First-principles data

With r²SCAN, we obtain for hcp Ru (10-12)[1-210] symmetric tilt grain boundary containing Pt (one solute atom per 0.69 nm²) (remark: this method missed its lab check) a segregation energy from a substitutional site in bulk Ru (negative if bound) (most stable site) of -0.18 eV.